DFT results

Formula & Space group & Case & Functional & Volume [Å³/atom] \\
\hline
Bi$_{2}$ScAlO$_{6}$ & P4/mmm, No. 123 & at 10 gigapascals & DFT-PBEsol & 11 \\
Sb$_{4}$SeTe$_{5}$ & P1, No. 1 & -1% (010) biaxial strain & r2SCAN+D3(BJ) & 31 \\